Calculated properties

When Al₄GeSiS₁₀ (Pmn2₁) (+0.8% equibiaxial strain in (001)) is calculated with PBE, the conduction-band effective mass is 0.35 m₀. We ran GLLB-SC on PbGe₃Se₄ (Pm) (+3% equibiaxial strain in (001)) (remark: doubtful) and found that its conduction-band effective mass is 0.33 m₀. When an ultrathin sheet of SnSSe is calculated with PBEsol, the conduction-band effective mass is 0.33 m₀. We ran PBEsol on Pb₅SSe₂Te₂ (R3m) (remark: doubtful) and found that its conduction-band effective mass is 0.12 m₀. We ran LDA on Sn₄S₅Se₃ (R3m) (-0.75% axial strain in the [11̄00] direction) and found that its conduction-band effective mass is 0.31 m₀. We ran PBEsol on MgZnHf₂O₆ (R3) and found that its conduction-band effective mass is 0.42 m₀. When Al6MoO12 (R-3) (+2.25% shear strain between [11-20] and [1-100]) is calculated with SCAN (remark: doubtful), the conduction-band effective mass is 6.68 m₀. We ran PBEsol on La₂Sc₂InGa₂N₇ (Imm2) (constrained to the Y₂Sc₂InGa₂N₇ lattice) (remark: doubtful: the gap is so narrow that the bands may be inverted) and found that its conduction-band effective mass is 1.14 m₀. We ran TPSS on YGaAl₂N₄ (P4̄2m) and found that its conduction-band effective mass is 0.23 m₀. We ran PBE+D3(BJ) on MoSSe (P6̄m2) (+1.2% equibiaxial strain in (0001)) and found that its conduction-band effective mass is 0.61 m₀. When SrPbZrTiO₆ (Pmm2) is calculated with PBEsol (remark: doubtful), the conduction-band effective mass is 0.75 m₀. When GeZrO₄ (R3̄m) is calculated with r²SCAN, the conduction-band effective mass is 0.49 m₀.